Computed values

Crystal	Space group	System	Functional	Remark	Formation energy [eV]
rutile-type NiF2	-	neutral vacancy on the Ni sublattice, 24-atom supercell, F-rich conditions	SCAN	doubtful: it includes the strain energy of another functional's geometry	-1.0
AlGa2N3	Imm2	neutral Al vacancy, 30-atom cell, from the pure elements	LDA	doubtful: it includes the strain energy of another functional's geometry	10.2
ZrSiO	P4/nmm	neutral vacancy on the O sublattice, 24-atom cell, chemical potentials of the pure elements	PBEsol	-	5.2
SnSi7C8	Cm	neutral vacancy on the C sublattice (site 1 of 8), 32-atom cell, chemical potentials of the pure elements	LAK	doubtful: it includes the strain energy of another functional's geometry	3.2
ZnS	Cm	neutral vacancy on the S sublattice (site 5 of 5), 30-atom supercell, S-rich conditions	LDA	doubtful: it includes the strain energy of another functional's geometry	4.3
Ge3Si3N8	R3	neutral Si on the Ge site, 28-atom cell, chemical potentials of the pure elements	r2SCAN	doubtful: it includes the strain energy of another functional's geometry	-2.6
GeS2	I-42d	neutral vacancy on the Ge sublattice, 24-atom supercell, Ge-rich conditions	PBE+D3(BJ)	-	3.0
LiCH3S3	Pna21	neutral vacancy on the C sublattice, 64-atom cell, chemical potentials of the pure elements	PBE+D3	doubtful: it includes the strain energy of another functional's geometry	-0.3